In–O bond-breaking reaction in the etching of In2O3 by aqueous HF2⁻ with NH4⁺, modeled by the In(OH)2(H2O)-OIn(OH)2(H2O) cluster, route starting with metal binding of the new group, in 1 M pre-associated etchant with 3 extra explicit solvent waters by PBE0-D3(BJ)/SMD//B3LYP-D4 (remark: this method missed its lab check; rough, as its top isn't a saddle; the metal has fewer neighbors than in many solids, so may react far more easily than its film; the metal may hold too few waters; ωB97M-V's barriers on metals are below measured ones; forms with a further bridge, which can be much lower, were left out) => Gibbs energy barrier at 25 °C (largest rise from the reactants or any minimum reached first) 34.3 kJ/mol, log10 of the Eyring rate per bond in s⁻¹ (25 °C, 1 mol/L of preassociated etchant) 6.8
cleavage of the Si–Br bond in SiH2(SiH3)–Br (a cluster model of halogen-etched silicon) by HF in aqueous solution, 3 additional explicit H₂O, etchant at 1 mol L⁻¹, alternative pathway (direct, no adduct) rather than the lowest found by ωB97M-V/C-PCM//B3LYP-D4 (remark: this method missed its lab check) => Gibbs energy barrier at 25 °C (largest rise from the reactants or any minimum reached first) 32.1 kJ/mol
Si-N bond breaking in silicon nitride (modeled by the cluster Si(NHSiH3)2F-NHSiH3) by an aqueous HF/HOAc etchant, 3 additional explicit water molecules, 1 M preassociated etchant, associative pathway by LC-ωPBE-D3(BJ)/SMD//B3LYP-D4 (remark: this method missed its lab check; ωB97M-V's Si-N barriers are far below those from measured etch rates) => Gibbs energy barrier at 25 °C (largest rise from the reactants or any minimum reached first) 49.2 kJ/mol, log10 of the Eyring rate per bond in s⁻¹ (25 °C, 1 mol/L of preassociated etchant) 4.2
cleavage of the Ge-H bond in GeH(GeH3)2-H (Ge cluster model) by aqueous HF2⁻, no further explicit waters, etchant at 1 mol/L, direct path with no adduct by LC-ωPBE-D3(BJ)/SMD//B3LYP-D4 (remark: this method missed its lab check; with so few waters the separated reactants lie too high, so the etchant seems too reactive; ωB97M-V's barriers for Ge and SiGe are far above those from measured etch rates) => Gibbs energy barrier at 25 °C (largest rise from the reactants or any minimum reached first) 134.4 kJ/mol, log10 of the Eyring rate per bond in s⁻¹ (25 °C, 1 mol/L of etchant) -10.7
breaking of the Ga-O bond in a cluster model of Ga2O3, Ga(OH)2(H2O)-OGa(OH)2(H2O), on reaction with HF2⁻ in the aqueous phase, 3 additional explicit waters, etchant concentration 1 mol/L, via initial coordination of the entering group to the metal by PBE0-D3(BJ)/SMD//B3LYP-D4 (remark: this method missed its lab check; rough, as its top isn't a saddle; the metal has fewer neighbors than in many solids, so may react far more easily than its film; the metal may hold too few waters; ωB97M-V's barriers on metals are below measured ones; forms with a further bridge, which can be much lower, were left out) => Gibbs energy barrier at 25 °C (largest rise from the reactants or any minimum reached first) 15.3 kJ/mol, log10 of the Eyring rate per bond in s⁻¹ (25 °C, 1 mol/L of etchant) 10.1
Si-Ge bond oxidation in SiGe (modeled as a SiHF2-GeH3 cluster) by peracetic acid (PAA) in aqueous solution, 3 extra explicit H2O, [etchant] = 1 M, multistep oxidation pathway by ωB97M-V/SMD//B3LYP-D4 (remark: this method missed its lab check; ωB97M-V's barriers for Ge and SiGe are far above those from measured etch rates) => Gibbs energy barrier at 25 °C (largest rise from the reactants or any minimum reached first) 48.9 kJ/mol, log10 of the Eyring rate per bond in s⁻¹ (25 °C, 1 mol/L of etchant) 4.2, log10 of the second-order Eyring rate constant per bond in L mol⁻¹ s⁻¹ (25 °C, dilute limit) 4.2
Ge-H bond cleavage in GeH(SiH3)(OH)-H (SiGe cluster model) by aqueous HF, 3 additional explicit H₂O, etchant at 1 mol L⁻¹, alternative pathway (direct, no adduct) rather than the lowest found by DLPNO-CCSD(T)/CBS//B3LYP-D4 plus ωB97M-V/SMD solvation (remark: this method missed its lab check; ωB97M-V's barriers for Ge and SiGe are far above those from measured etch rates) => Gibbs energy barrier at 25 °C (largest rise from the reactants or any minimum reached first) 147.7 kJ/mol
Si–Si bond-breaking reaction in H2O solution between the HF2⁻ anion and an edge Si(OH)2-Si unit of the H-saturated Si10 cage representing a silicon (100) facet, plus 3 explicit H2O, etchant conc. 1 M, proceeding associatively by ωB97M-V/SMD//B3LYP-D4 (remark: this method missed its lab check) => Gibbs energy barrier at 25 °C (largest rise from the reactants or any minimum reached first) 50.7 kJ/mol, log10 of the Eyring rate per bond in s⁻¹ (25 °C, 1 mol/L of etchant) 3.9, log10 of the second-order Eyring rate constant per bond in L mol⁻¹ s⁻¹ (25 °C, dilute limit) 3.9
the aqueous cleavage of the Si-N bond of Si(NH2)3-NH2 (a cluster model of silicon nitride) by water (helped by HF), 3 further explicit waters, etchant at 1 mol/L, associative path by LC-ωPBE-D3(BJ)/SMD//B3LYP-D4 (remark: this method missed its lab check; ωB97M-V's Si-N barriers are far below those from measured etch rates) => Gibbs energy barrier at 25 °C (largest rise from the reactants or any minimum reached first, even off the path) 59.4 kJ/mol, log10 of the Eyring rate per bond in s⁻¹ (25 °C, 1 mol/L of etchant) 2.4
silicon–carbon bond cleavage by HF under aqueous conditions for SiC or SiCO modeled as the cluster Si(CH2SiH3)2(OH)-CH2SiH3, associative alternative to the lowest reaction path identified, at 1 M etchant with 3 more explicit waters by PBE0-D3(BJ)/SMD//B3LYP-D4 (remark: this method missed its lab check) => Gibbs energy barrier at 25 °C (largest rise from the reactants or any minimum reached first) 161.5 kJ/mol
aqueous cleavage of the Si-H bond of Si(OSiH3)3-H (a cluster model of silicon's native oxide) by HF2⁻ with NH4⁺, 3 additional explicit water molecules, 1 M preassociated etchant, associative pathway by r²SCAN-D4/SMD//B3LYP-D4 (remark: this method missed its lab check) => Gibbs energy barrier at 25 °C (largest rise from the reactants or any minimum reached first) 65.0 kJ/mol, log10 of the Eyring rate per bond in s⁻¹ (25 °C, 1 mol/L of preassociated etchant) 1.4
cleavage of the SiF2-Si backbond by F⁻ in water on an edge of the H-capped Si10 cage model of Si(100), plus 3 explicit H2O, etchant conc. 1 M, proceeding associatively by ωB97M-V/SMD//B3LYP-D4 (remark: this method missed its lab check) => Gibbs energy barrier at 25 °C (largest rise from the reactants or any minimum reached first) 42.3 kJ/mol, log10 of the Eyring rate per bond in s⁻¹ (25 °C, 1 mol/L of etchant) 5.4